compound & system & method & remark & scandium-45 quadrupole coupling constant (QCC) [MHz] \\
\hline
monoclinic HfO2 & (H_i + Sc_Hf) complex, charge -1, spin 1/2, about C1 symmetry, nucleus: Sc with 7 O at 2.10 to 2.23 Å and 1 H at 2.38 Å, part of the defect, 4.14 Å from the atom with the most spin & PBEsol on HSE06 geometries & not checked against measurements; this charge is never the stable one & 5.65 \\
GaN & (N_i + Sc_Ga) complex, charge 0, spin 1/2, about C1 symmetry, nucleus: Sc with 5 N at 2.01 to 2.16 Å, part of the defect, 2.01 Å from the atom with the most spin & r2SCAN on HSE06 geometries & not checked against measurements & 22.6 \\